| Crystal | Symmetry | Case | Theory | Calculated band gap [eV] | observed |
|---|---|---|---|---|---|
| Al5InGa2Te2Se6 | Pm | - | PBE0 | 1.86 | - |
| MnMo2V6 (001) surface | C2/m | 18.9 Å film | DFT-HSE06 | 0.00 | - |
| Au2AgI4 | C2 | - | DFT-HSE06 | 0.00 | - |
| BaSiO3 | P212121 | (001) surface, 6.2 Å film | DFT-HSE06 | 5.13 | - |
| Ca3Pd4Sn2 | C2/m | - | DFT-HSE06 | 0.00 | - |
| In4TeSe2S | P2/m | - | evGW0@r²SCAN | 1.46 | - |
| BiPd4Pt (100) surface | C2/m | 9.3 Å film | DFT-HSE06 | 0.00 | - |
| AgInSe2 (silver indium selenide) | P3m1 | (11-20)-oriented surface, 6.4 Å film | DFT-r2SCAN | 1.01 | bulk AgInSe2 (chalcopyrite, I-42d): band gap = 1.24 eV (300 K) |
| Ta5Ru3 | P4/mmm | (110) surface, 4.5 Å film | HISS | 0.00 | - |
| ordered LaAs0.5Sb0.25P0.25 | P4/mmm | - | MS-B86bl | 0.00 | - |
| TiNb2C | P63/mmc | (10-10) surface, 10.6 Å film | HISS | 0.00 | - |
| Pt2Cu | Cmcm | (100) surface, 7.5 Å film | MS1 | 0.00 | - |
| CuPd2V (110) surface | P4/mmm | 7.7 Å film | DFT (LDA) | 0.00 | - |
| ordered Hf0.5Zr2.5PAs | Cm | - | HISS | 0.00 | - |
| Nb2GaC (niobium gallium carbide) | R-3m | (11-20)-oriented surface, 9.4 Å film | DFT-HSE06 | 0.00 | - |
| RuWTi2 (110) surface | P4/mmm | 8.7 Å film | DFT-r2SCAN | 0.00 | - |